crystal	symmetry	functional	result
YScRhPd	F-43m	r²SCAN	Y 4d contribution to N(EF) in states per eV per Y atom 0.46; Sc 3d contribution to N(EF) in states per eV per Sc atom 0.49; Rh 4d contribution to N(EF) in states per eV per Rh atom 0.43; Pd 4d contribution to N(EF) in states per eV per Pd atom 0.18
Gd2Re2Si2B	C2/m	r²SCAN	Gd 5d contribution to N(EF) in states per eV per Gd atom 0.51; Gd 4f contribution to N(EF) in states per eV per Gd atom 0.035; Re 5d contribution to N(EF) in states per eV per Re atom 0.83; Si 3p contribution to N(EF) in states per eV per Si atom 0.15; B 2p contribution to N(EF) in states per eV per B atom 0.15
Ti2Ni2Rh	P4/mbm	r²SCAN	Ti 3d contribution to N(EF) in states per eV per Ti atom 1.36; Ni 3d contribution to N(EF) in states per eV per Ni atom 0.39; Rh 4d contribution to N(EF) in states per eV per Rh atom 0.46
Pd2AgAl	P4/mmm	r²SCAN	Pd 4d contribution to N(EF) in states per eV per Pd atom 0.20; Ag 4d contribution to N(EF) in states per eV per Ag atom 0.047; Al 3p contribution to N(EF) in states per eV per Al atom 0.36